DFT results

| Formula | Symmetry | System | Method | Remark | Result |
|---|---|---|---|---|---|
| amorphous InGaZnO4 with a low mass density of 4.75 g cm⁻³ | - | O atom (bonded to 1 In and 2 Zn at 1.89 to 2.07 Å), quenched structure 7, no defects | HSE06 on r²SCAN geometries | such values missed their lab check; a learned potential made the glass; the sign means little, as η is near 1 | quadrupole coupling C_Q of ¹⁷O -3.30 MHz |
| isolated Co⁰–Ag⁰ atom pair | - | lowest unrestricted SCF solution located | scalar-relativistic PBE0 | unlike r2SCAN's | net number of unpaired spins (1.4 Å apart) 4 |
| AlN (aluminium nitride) | - | W dopant on an Al site (W_Al), isotropic average, +1 charge state, 2 unpaired spins, electron-phonon scattering not included | PBEsol (partly with r²SCAN force constants) + T-matrix and Boltzmann transport | the same calculation in r2SCAN missed its lab check on dopants that give free carriers; the defect's scattering is probably a little low; leaves out scattering by the defect's spin or reorientation | lattice thermal conductivity at 300 K (1e17 defects/cm³) 309 W/(m K); lattice thermal conductivity at 300 K (1e18 defects/cm³) 289 W/(m K); lattice thermal conductivity at 300 K (1e19 defects/cm³) 218 W/(m K); lattice thermal conductivity at 300 K (1e20 defects/cm³) 97.1 W/(m K); lattice thermal conductivity at 300 K (1e21 defects/cm³) 24.3 W/(m K) |
| aqueous cleavage of the In-O bond of In(OH)2(H2O)-OZn(OH)(H2O)2 (a cluster model of an oxide of In, Ga, Zn or Sn, such as IGZO or ITO) by OH⁻ | - | with 3 extra water molecules treated explicitly, 1 mol L⁻¹ etchant, via hydrolysis | r²SCAN-D4/SMD//B3LYP-D4 | this method missed its lab check; the metal has fewer neighbors than in many solids, so may react far more easily than its film; the metal may hold too few waters; ωB97M-V's barriers on metals are below measured ones; forms with a further bridge, which can be much lower, were left out | Gibbs energy barrier at 25 °C (largest rise from the reactants or any minimum reached first) 40.9 kJ/mol; log10 of the Eyring rate per bond in s⁻¹ (25 °C, 1 mol/L of etchant) 5.6 |
| α-cristobalite SiO2(101) with 4.9 single silanols per nm² | - | surface O atom (bonded to H and Si, and to Hf of the adsorbate; level with the adsorbate-free surface's top heavy atom) beside the adsorbed product of the step O-HfI3* + H2S → O-HfI2(SH)* + HI (earlier: HfI4 binds at O-H and loses I as HI), coverage 0.61 per nm² | HSE06 ΔSCF on r²SCAN+rVV10 geometries | its lab check passed, but had no case like this; the product may have lower forms | core-level O 1s binding energy (from the vacuum level of the adsorbate-free surface, calibrated to one measured line) 539.45 eV; core-level O 1s binding-energy shift (relative to the substrate's own line) 1.50 eV |
| Ru2Al3 | I4/mmm | Ru vacancy | RPBE + defect scattering theory | not checked against measurements | residual resistivity in the dilute limit (averaged over directions) 26.7 μΩ cm per at.% |
| gas-phase dissociation Mg(allyl)2 → Mg(allyl) + allyl | - | - | B2GP-PLYP-D3(BJ)//ωB97X-D3(BJ) | not checked against measurements | bond dissociation energy at 0 K 2.19 eV |
| amorphous Al2O3 surface with an OH density of 7.2 nm⁻² | - | full inhibitor layer of FC6H4NH2 (bound by FC6H4NH2 + OH* → C6H5NF* + H2O), 1.11 nm² supercell, coverage of 3.6 molecules/nm² | optB88-vdW//r²SCAN+rVV10 | r2SCAN+rVV10 missed its lab check on layers' densities and losses; one patch of a glass that a learned potential made; the full layer is unfavourable at 200 °C and 100 Pa; the slab has a lower form | mean reaction energy per molecule 0.02 eV; reaction energy of putting back the most weakly held molecule 0.19 eV |